Computed values

Within r²SCAN, interstitial H in amorphous Ga-Zn oxide (Ga:Zn = 5:1) (charge +1, as a hydroxyl whose O is bonded to Ga at 1.90 Å, Ga at 1.90 Å, with the next O 2.42 Å from H) (remark: a learned potential made the glass; this method's wavenumbers just missed their lab check) is found to have a harmonic O-H stretch wavenumber of 3692 cm-1, a O-H bond length of 0.969 Å and a Bader charge of H of 0.63 e. Within r²SCAN, interstitial H in amorphous InGaZnO4 (charge -1, as a hydroxyl whose O is bonded to Zn at 1.97 Å, Ga at 2.01 Å, with the next O 1.87 Å from H) (remark: a learned potential made the glass; this method's wavenumbers just missed their lab check) is found to have a harmonic O-H stretch wavenumber of 3456 cm-1, a O-H bond length of 0.980 Å and a Bader charge of H of 0.61 e. hydrogen interstitial (H_i) in amorphous Ga-Zn oxide with Ga:Zn = 2:1 (net charge +1, hydroxide with Zn–O = 2.03 and 2.09 Å, Ga–O = 2.09 Å, shortest noncovalent H···O distance 2.04 Å) was studied in r²SCAN (remark: a learned potential made the glass; this method's wavenumbers just missed their lab check), where its harmonic O-H stretch wavenumber equals 3615 cm-1, its O-H bond length equals 0.973 Å and its Bader charge of H equals 0.59 e. Within r²SCAN, interstitial H in amorphous Ga-Zn oxide (Ga:Zn = 1:2) (charge -1, as a hydroxyl whose O is bonded to Zn at 2.06 Å, Zn at 2.08 Å, Zn at 2.08 Å, with the next O 2.71 Å from H) (remark: a learned potential made the glass; this method's wavenumbers just missed their lab check) is found to have a harmonic O-H stretch wavenumber of 3644 cm-1, a O-H bond length of 0.968 Å and a Bader charge of H of 0.54 e. Within r²SCAN, interstitial H in amorphous In-Zn oxide (In:Zn = 1:5) (charge +1, as a hydroxyl whose O is bonded to Zn at 2.01 Å, Zn at 2.10 Å, In at 2.15 Å, with the next O 1.69 Å from H) (remark: a learned potential made the glass; this method's wavenumbers just missed their lab check) is found to have a harmonic O-H stretch wavenumber of 3092 cm-1, a O-H bond length of 0.997 Å and a Bader charge of H of 0.61 e. interstitial H in amorphous In-Ga-Zn oxide (In:Ga:Zn = 5:1:6) (charge +1, as a hydroxyl whose O is bonded to Zn at 2.10 Å, In at 2.28 Å, In at 2.36 Å, with the next O 1.73 Å from H) was studied in r²SCAN (remark: a learned potential made the glass; this method's wavenumbers just missed their lab check), where its harmonic O-H stretch wavenumber equals 3102 cm-1, its O-H bond length equals 0.998 Å and its Bader charge of H equals 0.62 e. interstitial H in amorphous In-Ga-Zn oxide (In:Ga:Zn = 1:1:4) (charge -1, as a hydroxyl whose O is bonded to Zn at 2.06 Å, In at 2.12 Å, with the next O 2.39 Å from H) was studied in r²SCAN (remark: a learned potential made the glass; this method's wavenumbers just missed their lab check), where its harmonic O-H stretch wavenumber equals 3574 cm-1, its O-H bond length equals 0.971 Å and its Bader charge of H equals 0.54 e. H_i defect in amorphous In-Ga-Zn oxide, cation ratio In:Ga:Zn = 2:1:1 (charge: +1, species: hydroxyl, metal neighbors of O: Ga 1.98 Å, Zn 2.26 Å, In 2.28 Å, H to next O: 1.55 Å) was studied in r²SCAN (remark: a learned potential made the glass; this method's wavenumbers just missed their lab check), where its harmonic O-H stretch wavenumber equals 2725 cm-1, its O-H bond length equals 1.016 Å and its Bader charge of H equals 0.62 e. Within r²SCAN, H_i defect in amorphous In-Ga-Zn oxide, cation ratio In:Ga:Zn = 2:1:3 (charge -1 (hydroxyl), O–Ga bond length 1.94 Å, O–Zn 2.03 and 2.28 Å, H to next O 1.79 Å) (remark: a learned potential made the glass; this method's wavenumbers just missed their lab check) is found to have a harmonic O-H stretch wavenumber of 3290 cm-1, a O-H bond length of 0.986 Å and a Bader charge of H of 0.61 e. Within r²SCAN, interstitial H in amorphous Ga-Zn oxide (Ga:Zn = 1:5) (charge +1, as a hydroxyl whose O is bonded to Zn at 1.98 Å, Zn at 2.07 Å, Zn at 2.40 Å, with the next O 1.91 Å from H) (remark: a learned potential made the glass; this method's wavenumbers just missed their lab check) is found to have a harmonic O-H stretch wavenumber of 3492 cm-1, a O-H bond length of 0.977 Å and a Bader charge of H of 0.59 e. H_i defect in amorphous In-Ga-Zn oxide, cation ratio In:Ga:Zn = 2:2:1 (charge -1, hydroxyl configuration, O coordinated to Zn at 2.08 Å and In at 2.11 Å, second-nearest O to H at 2.2 Å) was studied in r²SCAN (remark: a learned potential made the glass; this method's wavenumbers just missed their lab check), where its harmonic O-H stretch wavenumber equals 3680 cm-1, its O-H bond length equals 0.968 Å and its Bader charge of H equals 0.58 e. Within r²SCAN, H_i defect in amorphous In-Ga-Zn oxide, cation ratio In:Ga:Zn = 2:3:1 (charge -1, hydroxyl configuration, O coordinated to Zn at 1.99 Å and In at 2.12 Å, second-nearest O to H at 1.78 Å) (remark: a learned potential made the glass; this method's wavenumbers just missed their lab check) is found to have a harmonic O-H stretch wavenumber of 3322 cm-1, a O-H bond length of 0.984 Å and a Bader charge of H of 0.61 e. Within r²SCAN, hydrogen interstitial (H_i) in amorphous In-Ga oxide with In:Ga = 2:1 (charge -1 (hydroxyl), O–Ga bond length 1.97 Å, O–In 2.32 and 2.41 Å, H to next O 1.7 Å) (remark: a learned potential made the glass; this method's wavenumbers just missed their lab check) is found to have a harmonic O-H stretch wavenumber of 2932 cm-1, a O-H bond length of 1.006 Å and a Bader charge of H of 0.60 e. hydrogen interstitial (H_i) in amorphous In-Zn oxide with In:Zn = 2:1 (charge -1, hydroxyl O bonded to Zn at 1.98 and 2.15 Å and In at 2.30 Å, next O at 2.18 Å from H) was studied in r²SCAN (remark: a learned potential made the glass; this method's wavenumbers just missed their lab check), where its harmonic O-H stretch wavenumber equals 3687 cm-1, its O-H bond length equals 0.968 Å and its Bader charge of H equals 0.56 e. interstitial H in amorphous In-Zn oxide (In:Zn = 1:1) (charge -1, as a hydroxyl whose O is bonded to Zn at 2.14 Å, In at 2.19 Å, In at 2.23 Å, with the next O 1.48 Å from H) was studied in r²SCAN (remark: a learned potential made the glass; this method's wavenumbers just missed their lab check), where its harmonic O-H stretch wavenumber equals 2530 cm-1, its O-H bond length equals 1.022 Å and its Bader charge of H equals 0.62 e. Within r²SCAN, interstitial H in amorphous In-Ga oxide (In:Ga = 1:1) (charge -1, as a hydroxyl whose O is bonded to Ga at 1.94 Å, In at 2.28 Å, In at 2.40 Å, with the next O 1.64 Å from H) (remark: a learned potential made the glass; this method's wavenumbers just missed their lab check) is found to have a harmonic O-H stretch wavenumber of 2953 cm-1, a O-H bond length of 1.004 Å and a Bader charge of H of 0.61 e. interstitial H in amorphous In-Ga-Zn oxide (In:Ga:Zn = 10:1:1) (charge +1, as a hydroxyl whose O is bonded to In at 2.08 Å, In at 2.13 Å, with the next O 1.91 Å from H) was studied in r²SCAN (remark: a learned potential made the glass; this method's wavenumbers just missed their lab check), where its harmonic O-H stretch wavenumber equals 3635 cm-1, its O-H bond length equals 0.970 Å and its Bader charge of H equals 0.61 e. Within r²SCAN, interstitial H in amorphous In-Ga-Zn oxide (In:Ga:Zn = 2:1:2) (charge +1, as a hydroxyl whose O is bonded to In at 2.17 Å, In at 2.31 Å, with the next O 2.66 Å from H) (remark: a learned potential made the glass; this method's wavenumbers just missed their lab check) is found to have a harmonic O-H stretch wavenumber of 3704 cm-1, a O-H bond length of 0.969 Å and a Bader charge of H of 0.56 e. H_i defect in amorphous In-Ga-Zn oxide, cation ratio In:Ga:Zn = 1:4:1 (charge +1, hydroxyl configuration, O coordinated to Ga at 1.84 Å and Zn at 2.05 Å, second-nearest O to H at 1.96 Å) was studied in r²SCAN (remark: a learned potential made the glass; this method's wavenumbers just missed their lab check), where its harmonic O-H stretch wavenumber equals 3434 cm-1, its O-H bond length equals 0.981 Å and its Bader charge of H equals 0.62 e. H_i defect in amorphous In-Ga-Zn oxide, cation ratio In:Ga:Zn = 3:1:2 (charge -1, hydroxyl configuration, O coordinated to Zn at 1.94 Å and In at 2.13 Å, second-nearest O to H at 1.51 Å) was studied in r²SCAN (remark: a learned potential made the glass; this method's wavenumbers just missed their lab check), where its harmonic O-H stretch wavenumber equals 2550 cm-1, its O-H bond length equals 1.023 Å and its Bader charge of H equals 0.62 e. Within r²SCAN, H_i defect in amorphous In-Ga-Zn oxide, cation ratio In:Ga:Zn = 3:2:1 (charge +1, hydroxyl configuration, O coordinated to Zn at 1.95 Å and Ga at 1.99 Å, second-nearest O to H at 1.97 Å) (remark: a learned potential made the glass; this method's wavenumbers just missed their lab check) is found to have a harmonic O-H stretch wavenumber of 3568 cm-1, a O-H bond length of 0.972 Å and a Bader charge of H of 0.57 e. Within r²SCAN, H_i defect in amorphous In-Ga-Zn oxide, cation ratio In:Ga:Zn = 1:3:6 (+1 charge state, OH with O bonded to Zn×3 (1.94/2.01/2.15 Å), d(H···O) = 1.77 Å to the next O) (remark: a learned potential made the glass; this method's wavenumbers just missed their lab check) is found to have a harmonic O-H stretch wavenumber of 3162 cm-1, a O-H bond length of 0.994 Å and a Bader charge of H of 0.62 e. hydrogen interstitial (H_i) in amorphous In-Ga oxide with In:Ga = 1:5 (charge -1 (hydroxyl), O–Ga bond length 1.98 Å, O–In 2.29 and 2.57 Å, H to next O 1.84 Å) was studied in r²SCAN (remark: a learned potential made the glass; this method's wavenumbers just missed their lab check), where its harmonic O-H stretch wavenumber equals 3494 cm-1, its O-H bond length equals 0.976 Å and its Bader charge of H equals 0.61 e.